First-principles data

According to PBEsol on HSE06 geometries, a P_{Si} center in beta-Si3N4 (charge state 0, total spin 1/2, approximate point group C1) (remark: this charge is never the stable one) has a total net spin on nitrogen atoms of 0.38 electrons, a total net spin on phosphorus atoms of 0.35 electrons and a total net spin on silicon atoms of 0.27 electrons.

According to PBEsol on HSE06 geometries, Zn on Si's site in Si2N2O in Cmc21 (charge 0, spin 1, about C1 symmetry) has a total net spin on nitrogen atoms of 1.67 electrons, a total net spin on oxygen atoms of 0.22 electrons, a total net spin on silicon atoms of 0.03 electrons and a total net spin on zinc atoms of 0.09 electrons.

According to r2SCAN on HSE06 geometries, interstitial N in wurtzite ZnO in P63mc (charge +2, spin 1/2, about Cs symmetry) (remark: this charge is never the stable one) has a total net spin on nitrogen atoms of 0.64 electrons, a total net spin on oxygen atoms of 0.32 electrons and a total net spin on zinc atoms of 0.03 electrons.